Computed values

- Mg2GeSiO6 in R3: SevenNet-0 (machine-learned potential) lowest optical phonon frequency at Γ (imaginary shown as negative) 222.6 cm⁻¹
- Ta3VC4 in C2/m: PET-OMat-S (machine-learned potential) lowest optical phonon frequency at Γ (imaginary shown as negative) 50.31 cm⁻¹